compound	case	functional	remark	result
non-crystalline Ga-Zn oxide of metal composition Ga:Zn = 5:1	O atom (bonded to 3 Ga and 1 Zn; to 2 Ga and 1 Zn without the defect; 3.58 Å from the defect) at interstitial H (charge -1; as a hydroxyl; nearest metals Ga at 2.5 Å, Zn at 2.5 Å, Ga at 2.6 Å, Ga at 2.7 Å and Ga at 2.9 Å)	LAK on r²SCAN geometries	such values missed their lab check; a learned potential made the glass; metals trap two of the electrons	¹⁷O QCC (C_Q) 2.67 MHz
amorphous InGaZnO_x (In/Ga/Zn molar ratio 1/1/2)	O atom (of a hydroxyl; neighbours Zn at 1.99 Å (which has 4 O), Zn at 2.14 Å (5 O), In at 2.26 Å (5 O); H at 0.989 Å; 0.99 Å from the defect) at interstitial H (charge -1; as a hydroxyl; nearest metals Zn at 2.5 Å, Zn at 2.6 Å, Zn at 2.6 Å, Zn at 2.6 Å and In at 2.7 Å)	LAK on r²SCAN geometries	such values missed their lab check; a learned potential made the glass; it may ionize in a larger cell; metals trap two of the electrons, and in HSE06 such forms are almost never as stable as charge +1; includes a lasting rearrangement of the glass	¹⁷O QCC (C_Q) -4.58 MHz; quadrupole asymmetry parameter η 0.58
amorphous InGaZnO_x (In/Ga/Zn molar ratio 3/2/1)	O atom (bonded to 1 Ga and 2 Zn at 1.82 to 1.93 Å), pristine structure from quench run 4	r²SCAN with semicore states	such values missed their lab check; a learned potential made the glass	¹⁷O QCC (C_Q) -3.87 MHz
amorphous In-Ga-Zn oxide (In:Ga:Zn = 2:1:3)	O atom (bonded to 1 In, 1 Ga and 2 Zn; to 1 Ga and 3 Zn without the defect; 3.75 Å from the defect) at an O vacancy (charge +2; the missing O was bonded to 2 In and 1 Zn; nearest metals Zn at 2.1 Å, In at 2.4 Å, In at 2.8 Å, Zn at 3.1 Å and Zn at 3.1 Å)	r2SCAN	such values missed their lab check; a learned potential made the glass; includes a lasting rearrangement of the glass	¹⁷O QCC (C_Q) -1.06 MHz; quadrupole asymmetry parameter η 0.74
non-crystalline Ga-Zn oxide of metal composition Ga:Zn = 1:1	O atom (bonded to 1 Ga and 2 Zn; 3.71 Å from the defect) at an O vacancy holding two H (charge 0; as two H on metals; the missing O was bonded to 2 Ga and 1 Zn; nearest metals Ga at 1.8 Å, Ga at 2.1 Å, Zn at 2.1 Å, Ga at 3.5 Å and Zn at 3.7 Å)	LAK on r²SCAN geometries	such values missed their lab check; a learned potential made the glass	¹⁷O QCC (C_Q) 3.92 MHz
amorphous InGaZnO_x (In/Ga/Zn molar ratio 2/3/1)	O atom (bonded to 2 In and 1 Ga; 2.77 Å from the defect) at an O vacancy holding one H (charge +1; as H on metal; the missing O was bonded to 2 In, 1 Ga and 1 Zn; nearest metals Ga at 2.1 Å, In at 2.2 Å, Zn at 2.3 Å, In at 2.9 Å and Ga at 3.5 Å)	r2SCAN	such values missed their lab check; a learned potential made the glass	¹⁷O QCC (C_Q) 5.34 MHz; quadrupole asymmetry parameter η 0.71
amorphous In-Ga oxide (In:Ga = 3:1)	O atom (bonded to 2 In and 1 Ga; 3.34 Å from the defect) at interstitial H (charge -1; as a hydroxyl; nearest metals Ga at 2.7 Å, Ga at 2.7 Å, In at 2.8 Å, In at 2.8 Å and Ga at 3.2 Å)	r2SCAN	such values missed their lab check; a learned potential made the glass; metals trap two of the electrons, and in HSE06 such forms are almost never as stable as charge +1; includes a lasting rearrangement of the glass	¹⁷O QCC (C_Q) 5.13 MHz; quadrupole asymmetry parameter η 0.40
amorphous InGaZnO_x (In/Ga/Zn molar ratio 1/4/1)	O atom (bonded to 1 In and 2 Ga; 3.03 Å from the defect) at an O vacancy (charge 0; the missing O was bonded to 1 Ga and 2 Zn; nearest metals Zn at 1.5 Å, Ga at 1.7 Å, Zn at 1.9 Å, Ga at 3.2 Å and In at 3.6 Å)	r2SCAN	such values missed their lab check; a learned potential made the glass; includes a lasting rearrangement of the glass	¹⁷O QCC (C_Q) 5.20 MHz; quadrupole asymmetry parameter η 0.11
amorphous InGaZnO_x (In/Ga/Zn molar ratio 5/1/3)	O atom (bonded to 1 Ga and 2 Zn; 3.95 Å from the defect) at two interstitial H from a split H2 (charge 0; as one H on metal and a hydroxyl; the metals nearest to either H are Zn at 1.7 Å, Zn at 2.0 Å, In at 2.5 Å, In at 2.6 Å and In at 2.6 Å)	HSE06 on r²SCAN geometries	such values missed their lab check; a learned potential made the glass	¹⁷O QCC (C_Q) 3.20 MHz
non-crystalline Ga-Zn oxide of metal composition Ga:Zn = 2:1	O atom (bonded to 2 Ga and 1 Zn; 2.47 Å from the defect) at an O vacancy holding one H (charge -1; as H on metal; the missing O was bonded to 3 Ga; nearest metals Ga at 1.7 Å, Ga at 1.8 Å, Ga at 2.2 Å, Zn at 2.9 Å and Ga at 3.1 Å)	r2SCAN	such values missed their lab check; a learned potential made the glass; metals trap two of the electrons	¹⁷O QCC (C_Q) 4.86 MHz; quadrupole asymmetry parameter η 0.89
amorphous In-Ga-Zn oxide (In:Ga:Zn = 3:1:1)	O atom (bonded to 3 In and 1 Ga at 1.89 to 2.40 Å), defect-free, quenched sample 6	r²SCAN with semicore states	such values missed their lab check; a learned potential made the glass	¹⁷O QCC (C_Q) -3.15 MHz
amorphous In-Ga-Zn oxide (In:Ga:Zn = 1:2:1)	O atom (bonded to 1 In and 2 Ga; 3.07 Å from the defect) at interstitial H (charge -1; as H on metal; nearest metals Ga at 1.6 Å, Ga at 1.8 Å, Ga at 2.8 Å, In at 3.0 Å and Ga at 3.2 Å)	HSE06 on r²SCAN geometries	such values missed their lab check; a learned potential made the glass; usually not the lowest form at this charge	¹⁷O QCC (C_Q) 4.21 MHz
non-crystalline In-Zn oxide of metal composition In:Zn = 2:1	O atom (bonded to 1 In and 2 Zn; to 2 In and 2 Zn without the defect; 3.93 Å from the defect) at an O vacancy holding one H (charge -1; as H on metal; the missing O was bonded to 4 In; nearest metals In at 2.0 Å, In at 2.2 Å, In at 2.3 Å, In at 2.6 Å and Zn at 3.5 Å)	LAK on r²SCAN geometries	such values missed their lab check; a learned potential made the glass; it may ionize in a larger cell; metals trap two of the electrons, and in HSE06 such forms are almost never as stable as charge +1; the sign means little, as η is near 1	¹⁷O QCC (C_Q) 3.24 MHz
amorphous In-Ga-Zn oxide (In:Ga:Zn = 2:1:1)	O atom (bonded to 1 In, 1 Ga and 1 Zn; 3.14 Å from the defect) at an O vacancy with one H 2.9 Å away (charge -1; as H on metal; the missing O was bonded to 2 In, 1 Ga and 1 Zn; the metals nearest to the vacant site are Ga at 1.6 Å, In at 1.9 Å, Zn at 2.3 Å, In at 2.3 Å and Zn at 3.0 Å)	HSE06 on r²SCAN geometries	such values missed their lab check; a learned potential made the glass; it may ionize in a larger cell; metals trap two of the electrons, and in HSE06 such forms are almost never as stable as charge +1	¹⁷O QCC (C_Q) 5.86 MHz
amorphous InGaZnO$_{4}$ with a low mass density of 4.75 g cm⁻³	O atom (bonded to 3 Ga; 2.75 Å from the defect) at an O vacancy (charge 0; the missing O was bonded to 2 In and 1 Ga; nearest metals In at 1.5 Å, Ga at 1.7 Å, Zn at 2.5 Å, In at 2.7 Å and Ga at 3.0 Å)	LAK on r²SCAN geometries	such values missed their lab check; a learned potential made the glass; includes a lasting rearrangement of the glass	¹⁷O QCC (C_Q) 4.96 MHz
amorphous In-Zn oxide (In:Zn = 1:5)	O atom (bonded to 1 In and 3 Zn; to 1 In and 2 Zn without the defect; 2.78 Å from the defect) at interstitial H (charge -1; as a hydroxyl; nearest metals Zn at 2.4 Å, Zn at 2.4 Å, Zn at 2.6 Å, Zn at 2.8 Å and In at 2.9 Å)	HSE06 on r²SCAN geometries	such values missed their lab check; a learned potential made the glass; it may ionize in a larger cell; metals trap two of the electrons, and in HSE06 such forms are almost never as stable as charge +1	¹⁷O QCC (C_Q) 2.72 MHz